{"compound": "adsorbate-free β-Si3N4(0001)", "system": "surface Si atom (bonded to 3 N, and to C of the adsorbate; 0.2 Å below the adsorbate-free surface's top heavy atom) beside intact adsorbed hexafluorobutadiene, adsorption density 0.67 nm⁻²", "method": "r2SCAN ΔSCF on r2SCAN+rVV10 geometries", "remark": "its lab check passed, but had no case like this; the surface is metastable, as it has a lower form; at best metastable, as a reacted form is lower", "Si 2p3/2 BE (vs. E_vac of the adsorbate-free surface, one-point calibration to experiment) [eV]": 106.27, "XPS chemical shift of Si 2p3/2 from the substrate component [eV]": -0.54, "ΔBE_initial(Si 2p3/2) vs. substrate peak [eV]": -0.54, "relaxation contribution to the Si 2p3/2 chemical shift with respect to the substrate peak [eV]": 0.00}
{"compound": "(2×1)-reconstructed Si(100) surface with each dimer atom capped by one H", "system": "surface Si atom (bonded to H and 2 Si; level with the adsorbate-free surface's top heavy atom) beside adsorbed atomic Cl, adsorption density 0.85 nm⁻²", "method": "PBEsol ΔSCF on r2SCAN+rVV10 geometries", "remark": "its lab check passed, but had no case like this; a bond of the surface opens", "Si 2p3/2 BE (vs. E_vac of the adsorbate-free surface, one-point calibration to experiment) [eV]": 104.04, "XPS chemical shift of Si 2p3/2 from the substrate component [eV]": 0.05}
{"compound": "Si0.5Ge0.5(100)-p(2×2) (clean, asymmetric-dimer model)", "system": "surface Si atom (bonded to Si and 2 Ge, and to O of the adsorbate; 0.5 Å below the adsorbate-free surface's top heavy atom) beside intact adsorbed O3, adsorption density 0.82 nm⁻²", "method": "r2SCAN ΔSCF on r2SCAN+rVV10 geometries", "remark": "one random arrangement of the alloy; at best metastable, as a reacted form is lower", "Si 2p3/2 BE (vs. E_vac of the adsorbate-free surface, one-point calibration to experiment) [eV]": 104.60, "XPS chemical shift of Si 2p3/2 from the substrate component [eV]": 0.39, "ΔBE_initial(Si 2p3/2) vs. substrate peak [eV]": 0.11, "relaxation contribution to the Si 2p3/2 chemical shift with respect to the substrate peak [eV]": 0.28}